Simulation summary

Task: estimate the HSE06 result for C15H12O2S [P-1].
Answer: computed bandgap energy 3.70 eV

Task: estimate the HSE06 result for Ruddlesden–Popper Cs₃Pb₂Br₇.
Answer: computed bandgap energy 2.59 eV